Computed values

Within PBEsol, the (110) surface of Ba2Pd [P42/mnm] is found to have a γ_surf of 0.45 J/m².

Pt2TiO6 [C2/m] (temperature: 300) was studied in HSE06, where its largest principal value of the lattice thermal conductivity tensor at 300 K (HSE06, phonon BTE) equals 40.25 W/mK, its mean phonon thermal conductivity κph at 300 K for isotopically pure material (Boltzmann transport, HSE06) equals 18.63 W/mK, its relative contribution of four-phonon processes to the scattering of heat-carrying modes at 300 K, from the Boltzmann transport equation with HSE06 equals 13.7 %, its thermal-conductivity-weighted median phonon mean free path at 300 K from HSE06 BTE calculations equals 66.0 nm, its a-axis lattice thermal conductivity at 300 K (BTE, HSE06) equals 9.59 W/mK and its BTE-calculated LTC along the b axis at 300 K using HSE06 equals 40.25 W/mK.

thortveitite-type Sc2Ge2O7 was studied in r²SCAN+rVV10, where its mass density equals 4.24 g/cm³, its E_hull (compound itself excluded from the hull) equals 37 meV/atom and its cohesive energy Ec equals 6.13 eV/atom.

Within r²SCAN, ScSe [P6_3/mmc] is found to have a r2SCAN electron-phonon resistivity at 300 K in the lowest-resistivity direction of 54.09 μΩ cm, a ratio of the largest to the smallest principal resistivity calculated with r2SCAN of 2.39, a phonon-limited electrical resistivity at 77 K from the Ziman formula of 9.57 μΩ cm, a temperature coefficient of the phonon-limited resistivity at 300 K in r2SCAN of 0.367 % per K, an electron transport lifetime τtr at 300 K (Drude model, r2SCAN) of 11.5 fs and an unscreened plasma frequency ωp from the r²SCAN functional of 2.51 eV.

Within r²SCAN with the gap of HSE06, with independent particles, TlF [Fm-3m] is found to have an extinction coefficient k of the film at 193 nm of 1.07 and a real part of the film's complex refractive index at 193 nm of 2.14.

KCdCl3 [Pnma] was studied in HSE06, where its computed minimum direct band gap equals 5.23 eV.

Within r²SCAN+rVV10, Pb3Bi2Te6 [C2/m] is found to have a static relative permittivity of 281.5.

Within r²SCAN, VMn [Pm-3m] is found to have a mass density of 6.68 g/cm³, an E_hull (compound itself excluded from the hull) of -57 meV/atom, a cohesive energy Ec of 4.17 eV/atom and an electronic density of states at the Fermi level N(EF) of 0.62 per eV per atom.

Within r²SCAN, the (110) surface of ErHg [Pm-3m] is found to have a work function Φ of 3.72 eV.

TiIr2Be [Fm-3m] was studied in PBEsol, where its shear modulus G equals 133 GPa and its Young modulus equals 342 GPa.

Within r²SCAN, Mg5Rh6Tl [Immm] is found to have a room-temperature resistivity of 6.5 μΩ cm.

Within r²SCAN, Tm6TaO12 [R-3] is found to have an E_f of -3.75 eV/atom.

SmRhIn [P-62m] was studied in r²SCAN, where its mass density equals 9.33 g/cm³, its E_hull (compound itself excluded from the hull) equals 6 meV/atom and its electronic density of states at the Fermi level N(EF) equals 0.66 per eV per atom.

Within r²SCAN, for the best-conducting or the mean polarisation, Sc3PS2 [Immm] is found to have a lowest plasmon energy for the most conductive or the average polarisation of 1.95 eV.

ScHfPt6(100) [Fm-3m] was studied in r²SCAN, where its γ_surf equals 2.44 J/m².

W3O8 [Pbam] was studied in r²SCAN, where its bulk elastic modulus equals 209 GPa.

Within r²SCAN, jadeite (NaAlSi2O6) (temperature: 300) is found to have a κL along the highest-κ direction at 300 K (r2SCAN, BTE) of 12.35 W/mK, a κL (avg., isotopically pure, 300 K, r2SCAN-BTE) of 9.64 W/mK, a fractional four-phonon contribution to the inverse lifetime of heat-carrying phonons at 300 K from Boltzmann transport theory at the r2SCAN level of 7.3 %, a phonon mean free path at 50% cumulative lattice thermal conductivity at 300 K (BTE, r2SCAN) of 38.4 nm, a κ_lat along the a axis at 300 K from the phonon Boltzmann equation in r2SCAN of 8.23 W/mK and a lattice contribution to the thermal conductivity along b at 300 K (Boltzmann transport, r2SCAN meta-GGA) of 8.27 W/mK. Experiment gives it a thermal conductivity of 5.6 W/(m K) (jadeite, 298 K, average of literature measurements, mostly 20-35 C).

MgPd3B [Pnma] was studied in r²SCAN, where its mass density equals 8.40 g/cm³, its E_hull (compound itself excluded from the hull) equals 59 meV/atom, its cohesive energy Ec equals 4.52 eV/atom and its electronic density of states at the Fermi level N(EF) equals 0.19 per eV per atom.

Zr4Al2C5 [P-3m1] was studied in r²SCAN, where its magnetic moment equals 0.00 Bohr magnetons per atom.

Within r²SCAN+rVV10, Hg2In4O2S5Cl2 [Pm] is found to have a mean atomic volume of 23.1 A^3/atom.

HfP2O7 [P2_12_12_1] was studied in r²SCAN, where its mass density equals 3.96 g/cm³, its E_hull (compound itself excluded from the hull) equals 17 meV/atom and its cohesive energy Ec equals 6.17 eV/atom. Experimentally, HfP2O7 (Pa-3) has a density of 4.278 g/cm³ (X-ray).

Within a learned potential, harmonic, on a structure that the potential relaxed and DFT didn't, ScRu3B2 [P6/mmm] (element: Sc) is found to have a frequency of the softest zone-centre optic mode with a machine-learning interatomic potential (negative when imaginary) of -64 cm-1, a MLIP highest zone-center phonon frequency without the non-analytical correction of 675 cm-1, a lowest cell-doubling zone-boundary phonon frequency (MLIP, imaginary modes shown as negative) of -18 cm-1, a largest imaginary phonon frequency from a machine-learning potential (given as negative, 0 if none) of -64 cm-1 and a highest phonon frequency from a machine-learned interatomic potential of 747 cm-1.

FeIrSb5Te [C2/m] was studied in r²SCAN, where its computed band gap Eg equals 0.24 eV.

Within ensemble Monte Carlo (on r²SCAN's valleys corrected by HSE06), Cu2In4Se7 [C2] (bands: hse06, direction: fastest, kelvin: 300, field: 20, length: 50) is found to have an electron peak velocity v_peak of 1.72 10⁷ cm/s, a field strength at which the electron drift velocity rises to 90% of its maximum of 8.7 kV/cm, an electric field at peak electron drift velocity of 12 kV/cm, an electron velocity roll-off from the peak field Ep to 2E_p of 30 %, a drift velocity of electrons in an electric field of 20 kV/cm of 1.36 10⁷ cm/s and an electron ⟨E⟩ at 20 kV/cm of 0.580 eV.

Within r²SCAN+rVV10, Li2PbSe3(201) [Cmc2_1] is found to have a γ_surf of 0.37 J/m².

ScAl2 [P63/mmc] was studied in r²SCAN, where its magnetic moment equals 0.00 Bohr magnetons per atom.

Ir2HgZnIn4 [P42/m] (temperature: 300) was studied in r²SCAN, where its κL along the highest-κ direction at 300 K (r2SCAN, BTE) equals 2.16 W/mK, its κL (avg., isotopically pure, 300 K, r2SCAN-BTE) equals 2.09 W/mK, its fractional four-phonon contribution to the inverse lifetime of heat-carrying phonons at 300 K from Boltzmann transport theory at the r2SCAN level equals 8.2 %, its phonon mean free path at 50% cumulative lattice thermal conductivity at 300 K (BTE, r2SCAN) equals 39.9 nm, its κ_lat along the a axis at 300 K from the phonon Boltzmann equation in r2SCAN equals 2.16 W/mK and its lattice contribution to the thermal conductivity along b at 300 K (Boltzmann transport, r2SCAN meta-GGA) equals 2.16 W/mK.

NaBiSe2 [Fd-3m] was studied in r²SCAN+rVV10, where its mean atomic volume equals 26.3 A^3/atom.

MgHf3N4 [Pm-3m] was studied in r²SCAN, where its polarization contrast in reflectance at 633 nm equals 0 points, its imaginary part of the interband dielectric function averaged over 800–2500 nm equals 0.4, its volume-normalized absorption cross-section of a small spherical particle in water, averaged over λ = 700–1350 nm equals 4.8 μm² per μm³ and its volume-normalized absorption cross-section of a small spherical particle in water, averaged over λ = 400–700 nm equals 48.2 μm² per μm³.

Within a photodiode's simulation (drift-diffusion, with HSE06's gap and AMSET on r²SCAN's bands), SnGeS2 [P2_1/m] (wavelength: 670, thickness: 2500, diameter: 30, bias: 5, gap: HSE06, bands: semilocal) is found to have a photodiode f_3dB of 3.75 GHz, a quantum efficiency at a wavelength of 670 nm of 100 %, a product of 3 dB bandwidth and QE of 3.75 GHz and a saturation current density J_sat of 564.3 A/cm².

MnOsAl4 [P4/mmm] was studied in r²SCAN, where its mass density equals 7.01 g/cm³, its E_hull (compound itself excluded from the hull) equals 49 meV/atom, its cohesive energy Ec equals 4.69 eV/atom and its electronic density of states at the Fermi level N(EF) equals 0.18 per eV per atom.

LiGaSi2SeS [P-3m1] was studied in r²SCAN+rVV10 with independent particles and HSE06's gap, where absorption reaches 1 per μm (remark: 0.94 eV above the gap), where its E(α = 1 μm⁻¹) equals 2.48 eV.